Relaxed structures from a DFT study of these cases:
- a C dangling bond (backed by three C, a C on a Si site of the top layer) with Sb in place of the C near the interface of SiO2 on the polar faces of 4H-SiC (model 4)
- a C dangling bond (backed by three C, a C on a Si site of the top layer) near the interface of SiO2 on the polar faces of 4H-SiC (model 4)

They can include metastable forms and reference structures, such as a clean host or a free molecule. Learned potentials proposed many of the starting structures, and made any amorphous part.

A periodic cell (C91H7O62SbSi118, charge -2), relaxed in r2SCAN:
279
Lattice="11.0972 0 0 -0.4268 11.089 0 -0.2095 -0.4619 25.8273" pbc="T T T"
C 8.888 4.116 0.641
C 10.219 9.209 0.551
C 1.651 0.389 0.708
C 9.742 1.119 0.715
C 6.716 1.912 0.682
C 0.767 3.325 0.707
C 7.181 9.959 0.685
C 4.185 10.66 0.735
C 3.773 2.57 0.826
C 5.924 4.711 0.809
C 2.951 5.529 0.774
C -0.039 6.274 0.757
C 8.05 7.027 0.788
C 5.075 7.732 0.821
C 2.187 8.555 0.759
Si 6.32 0.146 1.262
Si 0.355 1.603 1.349
Si 8.455 2.367 1.302
Si 10.599 4.565 1.346
Si 1.685 6.783 1.31
Si 9.775 7.515 1.313
Si 0.811 9.741 1.316
Si 8.924 10.455 1.263
Si 3.354 0.837 1.382
Si 2.484 3.813 1.361
Si 7.631 5.299 1.376
Si 4.648 6.002 1.367
Si 6.775 8.234 1.387
Si 5.449 3.051 1.52
Si 3.845 8.966 1.515
C 6.352 0.125 3.192
C 0.369 1.597 3.232
C 8.476 2.345 3.208
C 10.609 4.552 3.233
C 1.668 6.785 3.218
C 9.773 7.521 3.214
C 0.802 9.722 3.211
C 8.917 10.457 3.178
C 3.359 0.843 3.265
C 5.482 3.055 3.348
C 2.496 3.809 3.254
C 7.629 5.289 3.26
C 4.659 6.014 3.262
C 6.781 8.252 3.263
C 3.816 8.984 3.344
Si 9.756 1.098 3.848
Si 1.645 0.36 3.877
Si 6.784 1.827 3.892
Si 3.762 2.571 3.921
Si 0.79 3.321 3.879
Si 8.909 4.057 3.877
Si 5.926 4.794 3.918
Si 2.935 5.536 3.876
Si -0.045 6.284 3.855
Si 8.067 7.021 3.877
Si 5.09 7.739 3.921
Si 2.081 8.495 3.886
Si 10.19 9.239 3.855
Si 7.207 9.983 3.85
Si 4.234 10.724 3.904
C 9.754 1.099 5.74
C -0.054 6.278 5.739
C 10.186 9.239 5.739
C 7.202 9.981 5.742
C 1.649 0.362 5.757
C 6.78 1.833 5.771
C 3.774 2.575 5.788
C 0.79 3.314 5.76
C 8.907 4.052 5.758
C 5.924 4.791 5.784
C 2.933 5.537 5.756
C 8.059 7.016 5.754
C 5.073 7.75 5.785
C 2.072 8.498 5.761
C 4.224 10.723 5.778
Si 8.055 0.606 6.406
Si 5.068 1.353 6.426
Si 2.069 2.087 6.415
Si 10.182 2.819 6.403
Si 7.205 3.558 6.415
Si 4.208 4.302 6.41
Si 1.221 5.043 6.385
Si 9.336 5.781 6.388
Si 6.35 6.517 6.405
Si 3.353 7.262 6.404
Si 0.363 8.004 6.394
Si 8.479 8.745 6.385
Si 5.5 9.483 6.409
Si 2.506 10.223 6.405
Si 10.609 10.962 6.386
C -0.064 -0.121 8.275
C 8.048 0.606 8.297
C 5.066 1.351 8.313
C 2.069 2.094 8.302
C 10.178 2.817 8.298
C 7.202 3.559 8.305
C 4.203 4.297 8.291
C 1.216 5.039 8.266
C 9.327 5.776 8.271
C 6.334 6.513 8.276
C 3.346 7.261 8.282
C 0.36 8.005 8.278
C 8.468 8.746 8.269
C 5.492 9.483 8.299
C 2.502 10.222 8.287
Si 1.65 0.365 8.922
Si 9.75 1.09 8.942
Si 3.78 2.577 8.948
Si 0.786 3.327 8.932
Si 8.911 4.057 8.935
Si 5.91 4.79 8.92
Si 2.921 5.533 8.913
Si -0.058 6.27 8.898
Si 8.037 7.012 8.884
Si 5.056 7.749 8.915
Si 2.072 8.497 8.924
Si 10.178 9.247 8.903
Si 7.2 9.974 8.938
Si 4.207 10.712 8.945
Si 6.775 1.838 8.95
C 8.029 7.013 10.739
C 1.653 0.371 10.79
C 9.749 1.086 10.839
C 6.784 1.838 10.84
C 3.784 2.575 10.842
C 0.78 3.334 10.82
C 8.916 4.063 10.829
C 5.907 4.782 10.795
C 2.918 5.525 10.779
C -0.05 6.273 10.763
C 5.061 7.745 10.782
C 2.086 8.501 10.792
C 10.184 9.252 10.769
C 7.205 9.976 10.828
C 4.215 10.709 10.825
Si 9.752 7.512 11.314
Si 0.369 1.595 11.428
Si 7.612 5.295 11.404
Si 4.618 6.026 11.398
Si 1.654 6.782 11.424
Si 6.765 8.249 11.422
Si 0.803 9.726 11.428
Si 6.347 0.11 11.486
Si 3.359 0.842 11.466
Si 8.494 2.341 11.486
Si 5.493 3.062 11.476
Si 2.497 3.806 11.459
Si 10.614 4.59 11.499
Si 3.798 8.969 11.492
Si 8.91 10.438 11.516
C 9.732 7.507 13.107
C 0.37 1.604 13.285
C 2.428 3.855 13.336
C 7.599 5.316 13.279
C 4.604 6.014 13.268
C 1.653 6.771 13.271
C 6.802 8.239 13.306
C 3.877 8.942 13.334
C 0.776 9.743 13.274
C 6.361 0.141 13.387
C 3.346 0.739 13.352
C 8.532 2.357 13.405
C 5.594 3.087 13.368
C 10.585 4.628 13.479
C 8.9 10.417 13.516
Si 8.115 7.033 13.8
Si 1.623 0.315 13.892
Si 5.895 4.836 13.882
Si 2.879 5.571 13.886
Si 5.104 7.71 13.891
Si 4.213 10.619 13.933
Si 9.799 1.087 13.984
Si 6.846 1.856 14
Si 0.752 3.334 13.956
Si 8.856 4.133 14.006
Si -0.054 6.505 13.973
Si 10.283 9.062 13.98
Si 7.141 9.939 14.04
Si 1.852 8.435 14.245
Sb 3.778 2.556 14.463
C 0.086 7.942 15.231
O 8.351 6.984 15.428
O 1.483 0.477 15.547
O 5.709 4.94 15.521
O 2.849 5.44 15.529
O 5.37 7.532 15.532
O 10.026 1.176 15.634
O 6.988 1.922 15.647
O 0.779 3.059 15.612
O 8.603 4.361 15.644
O 4.264 10.594 15.59
O 6.801 9.869 15.689
Si 0.426 1.556 16.163
H 0.165 8.027 16.302
Si 8.443 5.761 16.479
Si 5.629 6.25 16.496
Si 5.464 10.185 16.586
Si 2.917 5.547 17.123
Si 6.74 1.835 17.229
O 7.046 6.041 17.326
O 9.766 5.757 17.411
O 1.456 6.14 17.549
O 4.332 6.296 17.486
O 6.211 0.358 17.552
O 5.579 2.896 17.601
O 0.53 1.496 17.762
O 4.915 9.175 17.767
O 3.208 4.155 17.922
O 8.027 1.976 18.232
Si -0.027 6.227 18.215
Si 4.489 3.462 18.64
O -0.371 7.766 18.621
Si 0.243 0.898 19.221
O 10.504 10.402 19.154
Si 4.593 9.63 19.293
O 3.933 -0.264 19.433
O 3.785 2.296 19.47
O 0.065 5.247 19.535
Si -0.015 8.97 19.63
O 5.392 4.34 19.692
O 10.129 1.79 19.846
Si 8.508 1.967 19.788
O 1.588 9.016 19.761
O 5.951 10.04 20.019
O 1.604 0.964 20.102
Si 3.223 0.982 20.165
O 2.281 6.476 20.233
O 4.042 8.387 20.192
O 7.924 3.381 20.381
Si 2.544 8.033 20.617
Si 1.102 5.466 20.735
O 7.976 0.769 20.764
Si 6.446 3.899 20.849
O 8.241 9.264 20.935
O -0.509 8.539 21.118
Si 7.068 10.353 21.093
O 1.816 4.162 21.391
O 5.813 2.609 21.589
O 3.663 1.083 21.738
O 8.602 6.756 21.734
Si 9.162 8.274 21.806
O 6.564 5.145 21.872
O 0.408 6.194 22.009
O 2.161 8.22 22.2
Si 4.579 2.164 22.509
O 6.559 10.077 22.612
Si 7.509 6.108 22.749
O 3.784 3.509 22.944
Si 2.443 4.374 22.89
Si 1.396 7.034 23.018
O 2.615 5.954 23.293
O 6.645 7.378 23.368
O 9.183 8.581 23.412
Si 6.253 8.945 23.736
O 5.209 1.544 23.875
O 8.254 5.173 23.887
O 4.644 9.029 23.942
O 7.653 2.552 24.042
O 2.976 -0.345 24.137
O 1.009 1.434 24.106
O 10.123 3.24 24.089
O 1.464 3.931 24.07
O -0.011 10.063 24.073
O 0.327 7.47 24.155
Si 10.378 8.685 24.519
Si 8.658 3.726 24.582
Si 1.482 0.005 24.685
Si 0.477 2.844 24.694
Si 6.273 2.275 24.861
Si 3.471 9.622 24.875
O 7.042 9.46 25.054
O 5.744 3.836 25.213
O 2.454 8.327 25.187
H 9.538 0.667 25.443
H 2.777 5.076 25.511
H -0.252 5.796 25.489
H 7.801 6.567 25.525
H 3.626 2.119 25.56
H 4.806 7.274 25.556

A periodic cell (C91H7O62SbSi118, charge +2), relaxed in r2SCAN:
279
Lattice="11.0972 0 0 -0.4268 11.089 0 -0.2095 -0.4619 25.8273" pbc="T T T"
C 10.215 9.208 0.548
C 8.883 4.117 0.638
C 1.645 0.388 0.702
C 9.737 1.12 0.709
C 6.711 1.915 0.681
C 0.76 3.324 0.704
C 2.187 8.558 0.749
C 7.177 9.956 0.666
C 4.182 10.663 0.733
C 3.766 2.571 0.82
C 5.921 4.707 0.795
C 2.947 5.529 0.77
C -0.045 6.273 0.753
C 8.045 7.028 0.78
C 5.068 7.731 0.818
Si 6.312 0.155 1.247
Si 8.92 10.459 1.248
Si 0.349 1.607 1.335
Si 8.447 2.372 1.288
Si 2.472 3.814 1.346
Si 10.589 4.564 1.333
Si 1.675 6.787 1.294
Si 9.768 7.52 1.3
Si 0.798 9.749 1.302
Si 3.344 0.84 1.366
Si 7.627 5.304 1.363
Si 4.64 6.006 1.356
Si 6.767 8.237 1.373
Si 5.44 3.051 1.508
Si 3.842 8.976 1.508
C 6.352 0.125 3.189
C 0.364 1.593 3.228
C 8.471 2.344 3.206
C 2.49 3.808 3.25
C 10.603 4.552 3.23
C 1.663 6.786 3.211
C 9.765 7.519 3.209
C 0.797 9.721 3.208
C 8.913 10.457 3.174
C 3.356 0.843 3.259
C 5.477 3.055 3.343
C 7.623 5.29 3.255
C 4.657 6.012 3.258
C 6.777 8.253 3.257
C 3.812 8.983 3.342
Si 9.753 1.098 3.835
Si -0.05 6.283 3.841
Si 10.187 9.231 3.842
Si 7.206 9.98 3.842
Si 1.646 0.357 3.862
Si 6.783 1.827 3.881
Si 3.762 2.567 3.909
Si 0.785 3.317 3.866
Si 8.906 4.053 3.867
Si 5.927 4.79 3.908
Si 2.935 5.534 3.861
Si 8.065 7.017 3.866
Si 5.09 7.736 3.909
Si 2.08 8.492 3.879
Si 4.233 10.722 3.892
C 9.75 1.101 5.737
C 2.93 5.538 5.75
C -0.058 6.28 5.736
C 10.182 9.24 5.735
C 7.199 9.983 5.742
C 1.646 0.364 5.753
C 6.777 1.834 5.772
C 3.774 2.574 5.785
C 0.786 3.316 5.754
C 8.903 4.053 5.755
C 5.923 4.795 5.784
C 8.054 7.017 5.754
C 5.074 7.751 5.782
C 2.072 8.499 5.76
C 4.224 10.724 5.775
Si 8.056 0.605 6.402
Si 5.07 1.349 6.421
Si 2.069 2.091 6.403
Si 10.182 2.818 6.394
Si 7.206 3.557 6.41
Si 4.21 4.299 6.4
Si 1.22 5.042 6.376
Si 9.335 5.778 6.38
Si 6.349 6.517 6.406
Si 3.359 7.26 6.391
Si 0.364 8.004 6.38
Si 8.477 8.745 6.377
Si 5.502 9.483 6.404
Si 2.51 10.225 6.391
Si 10.609 10.963 6.378
C -0.061 -0.116 8.271
C 8.05 0.609 8.3
C 5.067 1.348 8.321
C 2.072 2.104 8.293
C 10.179 2.821 8.298
C 7.203 3.561 8.306
C 4.21 4.297 8.284
C 1.218 5.044 8.261
C 9.325 5.78 8.271
C 6.333 6.52 8.288
C 3.354 7.261 8.278
C 0.36 8.008 8.273
C 8.469 8.748 8.27
C 5.496 9.485 8.303
C 2.508 10.229 8.281
Si 1.65 0.381 8.9
Si 9.749 1.096 8.938
Si 3.78 2.583 8.941
Si 0.784 3.335 8.924
Si 8.909 4.061 8.934
Si 5.91 4.792 8.919
Si 2.925 5.53 8.892
Si -0.065 6.273 8.885
Si 8.037 7.019 8.888
Si 5.055 7.761 8.921
Si 2.075 8.502 8.893
Si 10.172 9.254 8.889
Si 7.202 9.98 8.938
Si 4.21 10.71 8.948
Si 6.774 1.842 8.952
C 1.659 0.387 10.768
C 9.748 1.088 10.84
C 6.783 1.838 10.846
C 3.789 2.573 10.84
C 0.781 3.34 10.818
C 8.915 4.065 10.836
C 5.909 4.784 10.798
C 2.93 5.514 10.758
C -0.059 6.27 10.757
C 8.033 7.017 10.752
C 5.055 7.757 10.811
C 2.076 8.497 10.766
C 10.176 9.256 10.762
C 7.206 9.978 10.838
C 4.214 10.695 10.851
Si 9.75 7.52 11.33
Si 0.362 1.607 11.421
Si 7.609 5.301 11.42
Si 4.618 6.023 11.408
Si 1.652 6.762 11.359
Si 6.768 8.254 11.437
Si 0.793 9.752 11.361
Si 6.348 0.118 11.497
Si 3.357 0.854 11.477
Si 8.49 2.346 11.497
Si 5.49 3.066 11.489
Si 2.495 3.805 11.459
Si 10.608 4.59 11.502
Si 3.754 8.963 11.489
Si 8.906 10.446 11.521
C 9.743 7.519 13.141
C 1.666 6.75 13.194
C 0.791 9.766 13.197
C 0.364 1.608 13.273
C 2.43 3.851 13.336
C 7.601 5.323 13.293
C 4.601 6.008 13.273
C 6.777 8.244 13.324
C 6.349 0.118 13.394
C 3.342 0.75 13.362
C 8.529 2.355 13.41
C 5.592 3.083 13.377
C 3.739 8.907 13.45
C 10.595 4.636 13.499
C 8.914 10.412 13.539
Si 8.115 7.032 13.836
Si 1.617 0.339 13.885
Si 5.902 4.826 13.911
Si 2.89 5.55 13.896
Si 5.098 7.678 13.944
Si 1.88 8.435 13.95
Si 9.802 1.094 14.009
Si 6.845 1.846 14.03
Si 0.764 3.321 13.978
Si 8.854 4.129 14.036
Si -0.014 6.491 13.95
Si 10.329 9.087 13.957
Si 4.203 10.637 13.987
Si 7.141 9.93 14.083
Sb 3.786 2.564 14.499
C 0.363 8.015 15.175
O 8.445 6.99 15.443
O 1.458 0.431 15.528
O 5.689 4.932 15.535
O 2.824 5.52 15.526
O 10.033 1.186 15.642
O 0.818 3.023 15.614
O 5.375 7.509 15.557
O 4.252 10.582 15.624
O 6.991 1.9 15.655
O 8.586 4.36 15.653
O 6.783 9.854 15.706
Si 0.435 1.531 16.2
H 0.354 8.062 16.257
Si 8.465 5.758 16.511
Si 5.623 6.228 16.541
Si 5.462 10.179 16.642
Si 2.907 5.53 17.147
Si 6.749 1.836 17.257
O 7.059 6.047 17.32
O 9.806 5.74 17.391
O 4.32 6.288 17.502
O 6.226 0.356 17.571
O 5.564 2.881 17.575
O 1.452 6.122 17.556
O 0.556 1.464 17.778
O 4.9 9.159 17.786
O 3.215 4.116 17.873
O 8.04 1.995 18.229
Si -0.021 6.218 18.255
Si 4.483 3.432 18.642
O -0.365 7.77 18.585
O 10.495 10.389 19.157
Si 0.241 0.88 19.252
Si 4.585 9.607 19.331
O 3.932 -0.281 19.443
O 3.765 2.272 19.456
O 0.046 5.238 19.559
Si -0.018 8.958 19.63
O 5.389 4.319 19.674
O 10.132 1.793 19.843
Si 8.512 1.975 19.799
O 1.585 9.003 19.761
O 5.956 10.016 20.021
O 1.599 0.941 20.127
Si 3.217 0.962 20.178
O 2.252 6.464 20.244
O 4.033 8.36 20.212
O 7.924 3.389 20.38
Si 2.528 8.019 20.633
O 7.967 0.77 20.752
Si 6.44 3.891 20.847
Si 1.085 5.447 20.765
O 8.254 9.275 20.939
O 10.583 8.488 21.103
Si 7.073 10.354 21.092
O 1.816 4.147 21.407
O 5.816 2.592 21.578
O 3.66 1.075 21.746
O 8.572 6.746 21.717
Si 9.152 8.255 21.793
O 6.536 5.134 21.877
O 0.391 6.164 22.043
O 2.14 8.21 22.214
Si 4.582 2.158 22.501
O 6.559 10.079 22.612
Si 7.485 6.104 22.738
O 3.806 3.51 22.947
Si 2.461 4.367 22.896
Si 1.389 7.013 23.028
O 2.618 5.948 23.309
O 6.636 7.374 23.38
O 9.18 8.55 23.407
Si 6.252 8.941 23.721
O 5.207 1.536 23.877
O 8.232 5.18 23.892
O 7.66 2.546 24.047
O 4.645 9.024 23.954
O 2.971 -0.341 24.138
O 0.978 1.425 24.103
O 10.128 3.272 24.088
O 1.501 3.914 24.095
O -0.018 10.049 24.07
O 0.337 7.456 24.185
Si 10.376 8.667 24.498
Si 8.655 3.737 24.561
Si 1.469 0.001 24.663
Si 0.477 2.847 24.676
Si 6.272 2.272 24.843
Si 3.468 9.628 24.86
O 7.039 9.468 25.053
O 5.745 3.836 25.215
O 2.45 8.333 25.202
H 9.536 0.668 25.436
H 2.772 5.078 25.506
H -0.256 5.795 25.485
H 7.798 6.563 25.516
H 3.624 2.122 25.553
H 4.8 7.276 25.552

A periodic cell (C91H7O62SbSi118), relaxed in r2SCAN:
279
Lattice="11.0972 0 0 -0.4268 11.089 0 -0.2095 -0.4619 25.8273" pbc="T T T"
C 8.884 4.116 0.643
C 10.212 9.21 0.552
C 1.644 0.389 0.707
C 9.737 1.119 0.716
C 6.711 1.913 0.684
C 0.761 3.325 0.708
C 7.175 9.958 0.684
C 4.179 10.662 0.738
C 3.767 2.57 0.827
C 5.92 4.711 0.808
C 2.945 5.529 0.776
C -0.045 6.274 0.759
C 8.044 7.027 0.787
C 5.069 7.732 0.823
C 2.181 8.556 0.761
Si 6.314 0.148 1.254
Si 0.35 1.604 1.342
Si 8.449 2.367 1.295
Si 10.593 4.564 1.34
Si 1.679 6.783 1.302
Si 9.768 7.516 1.306
Si 0.803 9.743 1.308
Si 8.919 10.455 1.256
Si 3.348 0.838 1.374
Si 2.478 3.813 1.354
Si 7.626 5.3 1.37
Si 4.643 6.002 1.361
Si 6.769 8.233 1.381
Si 5.444 3.052 1.514
Si 3.841 8.967 1.511
C 6.348 0.126 3.193
C 0.363 1.595 3.232
C 8.469 2.345 3.21
C 10.602 4.553 3.234
C 1.662 6.787 3.218
C 9.764 7.52 3.214
C 0.795 9.723 3.212
C 8.912 10.458 3.18
C 3.354 0.844 3.264
C 5.476 3.056 3.348
C 2.49 3.809 3.255
C 7.623 5.29 3.261
C 4.655 6.014 3.263
C 6.775 8.253 3.264
C 3.809 8.984 3.345
Si 9.749 1.101 3.838
Si -0.053 6.287 3.845
Si 10.184 9.236 3.845
Si 7.202 9.983 3.844
Si 1.642 0.36 3.865
Si 6.778 1.829 3.885
Si 3.759 2.57 3.911
Si 0.783 3.321 3.869
Si 8.903 4.058 3.871
Si 5.923 4.795 3.91
Si 2.932 5.538 3.865
Si 8.061 7.021 3.869
Si 5.085 7.74 3.912
Si 2.076 8.495 3.88
Si 4.229 10.724 3.894
C 9.75 1.101 5.738
C -0.059 6.28 5.738
C 10.182 9.241 5.738
C 7.199 9.983 5.743
C 1.645 0.364 5.755
C 6.777 1.834 5.775
C 3.774 2.575 5.786
C 0.786 3.317 5.756
C 8.904 4.053 5.759
C 5.923 4.795 5.785
C 2.93 5.538 5.753
C 8.054 7.017 5.757
C 5.073 7.751 5.784
C 2.071 8.5 5.762
C 4.222 10.723 5.777
Si 8.054 0.607 6.401
Si 5.067 1.351 6.42
Si 2.067 2.093 6.402
Si 10.18 2.821 6.394
Si 7.203 3.56 6.409
Si 4.208 4.302 6.399
Si 1.218 5.044 6.376
Si 9.332 5.78 6.38
Si 6.347 6.52 6.406
Si 3.356 7.263 6.391
Si 0.362 8.006 6.38
Si 8.475 8.748 6.377
Si 5.499 9.485 6.403
Si 2.507 10.227 6.391
Si 10.606 10.965 6.378
C -0.061 -0.117 8.272
C 8.051 0.608 8.3
C 5.067 1.348 8.321
C 2.073 2.103 8.294
C 10.18 2.82 8.298
C 7.203 3.561 8.306
C 4.211 4.297 8.285
C 1.218 5.044 8.262
C 9.326 5.779 8.272
C 6.334 6.519 8.288
C 3.355 7.261 8.278
C 0.36 8.008 8.274
C 8.47 8.748 8.27
C 5.496 9.485 8.303
C 2.509 10.229 8.282
Si 1.653 0.378 8.897
Si 9.752 1.094 8.934
Si 6.777 1.839 8.947
Si 3.783 2.581 8.937
Si 0.787 3.333 8.92
Si 8.912 4.059 8.929
Si 5.914 4.79 8.915
Si 2.929 5.527 8.888
Si -0.062 6.27 8.882
Si 8.039 7.016 8.884
Si 5.058 7.759 8.916
Si 2.078 8.5 8.889
Si 10.175 9.251 8.885
Si 7.204 9.977 8.933
Si 4.213 10.707 8.943
C 1.658 0.389 10.766
C 9.748 1.09 10.839
C 6.782 1.839 10.843
C 3.787 2.575 10.838
C 0.781 3.341 10.817
C 8.913 4.066 10.834
C 5.909 4.786 10.797
C 2.929 5.517 10.756
C -0.06 6.272 10.755
C 8.032 7.018 10.751
C 5.054 7.758 10.808
C 2.075 8.499 10.764
C 10.176 9.257 10.761
C 7.205 9.979 10.836
C 4.214 10.697 10.848
Si 1.655 6.76 11.35
Si 9.753 7.518 11.322
Si 0.366 1.605 11.413
Si 2.499 3.803 11.449
Si 7.612 5.299 11.41
Si 4.621 6.022 11.397
Si 6.771 8.252 11.427
Si 0.796 9.75 11.353
Si 6.351 0.116 11.486
Si 3.36 0.852 11.465
Si 8.492 2.344 11.486
Si 5.494 3.064 11.477
Si 10.611 4.588 11.49
Si 3.758 8.962 11.476
Si 8.909 10.445 11.508
C 9.741 7.522 13.137
C 1.663 6.753 13.189
C 0.79 9.769 13.192
C 0.364 1.611 13.272
C 2.428 3.855 13.332
C 7.6 5.325 13.29
C 4.6 6.009 13.269
C 6.775 8.246 13.321
C 6.347 0.12 13.392
C 3.341 0.75 13.356
C 8.528 2.357 13.407
C 5.592 3.085 13.37
C 3.739 8.908 13.444
C 10.593 4.637 13.495
C 8.914 10.414 13.538
Si 8.111 7.038 13.82
Si 1.614 0.344 13.87
Si 5.896 4.83 13.894
Si 2.885 5.556 13.878
Si -0.019 6.496 13.935
Si 5.091 7.683 13.927
Si 1.875 8.441 13.935
Si 10.321 9.095 13.942
Si 9.798 1.1 13.995
Si 6.84 1.853 14.011
Si 0.759 3.329 13.964
Si 8.851 4.134 14.02
Si 4.196 10.64 13.97
Si 7.138 9.937 14.067
Sb 3.782 2.568 14.477
C 0.356 8.021 15.166
O 8.438 6.997 15.436
O 1.46 0.436 15.522
O 5.693 4.935 15.526
O 2.823 5.524 15.517
O 10.03 1.189 15.636
O 6.986 1.904 15.647
O 0.812 3.033 15.608
O 8.592 4.364 15.648
O 5.368 7.518 15.55
O 4.244 10.579 15.615
O 6.783 9.862 15.702
Si 0.435 1.537 16.177
H 0.347 8.07 16.248
Si 8.462 5.763 16.493
Si 5.624 6.233 16.522
Si 5.457 10.183 16.623
Si 2.91 5.535 17.13
Si 6.745 1.837 17.241
O 7.058 6.051 17.313
O 9.798 5.751 17.392
O 4.324 6.288 17.495
O 6.206 0.362 17.562
O 5.577 2.895 17.583
O 1.455 6.127 17.555
O 0.555 1.471 17.764
O 4.904 9.168 17.783
O 3.214 4.126 17.874
O 8.036 1.978 18.224
Si -0.021 6.225 18.241
Si 4.486 3.445 18.635
O -0.362 7.777 18.585
Si 0.243 0.89 19.234
O 10.498 10.397 19.151
Si 4.585 9.62 19.322
O 3.926 -0.273 19.438
O 3.771 2.28 19.45
O 0.049 5.251 19.555
Si -0.019 8.965 19.628
O 5.383 4.331 19.678
O 10.131 1.797 19.832
Si 8.509 1.969 19.79
O 1.584 9.011 19.762
O 5.948 10.037 20.025
O 1.599 0.955 20.115
Si 3.218 0.974 20.172
O 2.26 6.474 20.239
O 4.034 8.373 20.207
O 7.917 3.384 20.367
Si 2.531 8.028 20.632
O 7.979 0.767 20.756
Si 6.439 3.895 20.845
Si 1.089 5.461 20.76
O 8.242 9.265 20.935
O 10.578 8.505 21.1
Si 7.071 10.353 21.098
O 1.812 4.157 21.401
O 5.811 2.599 21.576
O 3.661 1.085 21.74
O 8.584 6.747 21.725
Si 9.153 8.261 21.8
O 6.548 5.14 21.869
O 0.396 6.183 22.034
O 2.144 8.218 22.211
Si 4.581 2.164 22.507
O 6.561 10.079 22.616
Si 7.493 6.105 22.746
O 3.796 3.514 22.939
Si 2.451 4.372 22.897
Si 1.391 7.027 23.034
O 2.615 5.953 23.301
O 6.637 7.377 23.369
O 9.183 8.565 23.407
Si 6.25 8.944 23.736
O 5.209 1.542 23.875
O 8.238 5.174 23.889
O 4.642 9.031 23.948
O 7.656 2.548 24.046
O 2.971 -0.344 24.139
O 0.992 1.43 24.106
O 10.125 3.259 24.09
O 1.482 3.921 24.083
O -0.018 10.057 24.072
O 0.328 7.466 24.177
Si 10.372 8.68 24.515
Si 8.654 3.73 24.577
Si 1.473 0.003 24.678
Si 0.475 2.845 24.69
Si 6.272 2.275 24.857
Si 3.467 9.625 24.873
O 7.042 9.456 25.057
O 5.741 3.834 25.215
O 2.453 8.327 25.198
H 9.534 0.667 25.443
H 2.773 5.076 25.513
H -0.257 5.795 25.491
H 7.795 6.566 25.524
H 3.623 2.121 25.56
H 4.801 7.275 25.558
